a free-standing (100) film of 6 cation layers cut from polar orthorhombic (Pca21) HfO2, polar axis c, at +1.5% biaxial strain, bare by one-shot HSE06 on r2SCAN+rVV10 orbitals and geometries (remark: this method missed its lab check; it may have no barrier to the lower form; only metastable; the k-mesh can miss a band edge) => ionisation energy (from the bulk band edge, mean of both faces) 8.70 eV